Simulation summary

WC gives the Fe-Pt-Co-Ni compound FePtCoNi₅ (P4/mmm, no. 123) a computed band gap of 0.00 eV.